Computed values

| Compound | Symmetry | System | Functional | Remark | Result |
|---|---|---|---|---|---|
| reactant complex of the gas-phase reaction Hf(N(CH3)2)4 + SiH3NHSiH3 → Hf(N(SiH3)2)(N(CH3)2)3 + HN(CH3)2 | - | singlet; second reactant: a molecular model of an imide bridge; surface modeled: silicon nitride | ωB97X-D3(BJ) | - | entropy at 298 K and 1 bar relative to the separated reactants -237.6 J/(mol K); N-Si distance (additional bond between the two reactants) 2.04 Å; N-Si Mayer bond order (additional bond between the two reactants) 0.55; total Hirshfeld charge on the first reactant's atoms 0.13 e |
| a free-standing (101) film of 7 cation layers cut from rutile (P42/mnm) TiO2 | - | bare | r2SCAN on r2SCAN+rVV10 geometries | not checked against measurements; these methods wrongly put other TiO2 phases below rutile | energy relative to the bulk rutile (P42/mnm) phase 281.6 meV per cation |
| unmodified tungsten (110) | - | ordered monolayer of the amine C8H19N (R-NH2 → RNH2*, R = octyl), molecular coverage 3.54 nm⁻², 1 per periodic cell | rev-vdW-DF2 | this kind of calculation missed its lab check; such tilts were far too large | tilt of the tails from the surface normal 54 degrees |
| HfCl adsorbed on Si-terminated HfSi(210) (axes b < c < a) | - | - | optB88-vdW//rev-vdW-DF2 | the same calculation in rev-vdW-DF2 missed its lab check | formation energy (against Hf(s), HCl(g) and H2(g)) -1.31 eV |
| single gas-phase pair of neutral Sc and As atoms | - | lowest-energy electronic solution found, vs. two non-interacting atoms | scalar-relativistic r2SCAN | not checked against measurements | interaction energy (1.2 Å apart) 45.45 eV; interaction energy (1.3 Å apart) 29.42 eV; interaction energy (1.4 Å apart) 18.91 eV; interaction energy (1.5 Å apart) 11.61 eV; interaction energy (1.6 Å apart) 6.702 eV; interaction energy (1.8 Å apart) 0.769 eV |
| polar Pca2_1 Hf$_{0.5}$Zr$_{0.5}$O$_2$(001) slab between the (110) faces of two molybdenum electrodes shorted together | - | 8 cation planes thick, ordered alloy, bcc Mo strained to fit the film, abrupt single-domain model, polarization counted from cubic fluorite, with 1 O removed for each outermost cation at its top interface, polarized toward the top interface, at the interface that the polarization points away from | r2SCAN+rVV10 | not checked against measurements | areal density of contacts from the film's Hf to the electrode's Mo 13.9 per nm²; shortest length of contacts from the film's Hf to the electrode's Mo 2.92 Å; mean length of contacts from the film's Hf to the electrode's Mo 3.43 Å |
| beta-Ga2O3 | C2/m | C on O's site, charge +3, spin 1/2, on the O site with 3 Ga at a mean 1.91 Å, about C1 symmetry, nucleus: Ga with 4 O at 1.79 to 1.94 Å, 2.67 Å from the atom with the most spin | HSE06 | this charge is never the stable one; the isotropic part lacks core polarization | isotropic ⁶⁹Ga hyperfine coupling a 76.3 MHz; axial ⁶⁹Ga hyperfine coupling b (A∥ = a + 2b) 4.73 MHz |
| *CHOH → *CH + *OH on the Si-terminated (111) facet of CoSi$_2$ | - | - | harmonic transition-state theory on RPBE//rev-vdW-DF2 | - | log10 of the forward rate constant in s⁻¹ (200 °C) 6.9; log10 of the forward rate constant in s⁻¹ (300 °C) 7.9; log10 of the forward rate constant in s⁻¹ (400 °C) 8.6; log10 of the backward rate constant in s⁻¹ (300 °C, per site at unit coverages) 5.1 |